First-principles data

Compound & System & Theory & Remark & Shortest O–H bond length [Å] & Largest bond length d(O–H) [Å] & O–Ga bond length [Å] & Shortest donated H-bond distance d(H···O) [Å] \\
\hline
GaN(0001) with its top Ga layer fully capped by OH and H$_2$O in a 3:1 ratio & surface O atom (bonded to 2 H and Ga; donating 2 H bonds to O; level with the adsorbate-free surface's top heavy atom; one of 2 alike) beside the adsorbed product of the step O-H* + ZnEt2 → O-ZnEt* + C2H6, adsorption density 0.95 nm⁻² & r2SCAN+rVV10 & the slab has an unscreened polarization field; the surface is metastable, as it has a lower form; the product may have lower forms & 1.00 & 1.03 & 1.94 & 1.56 \\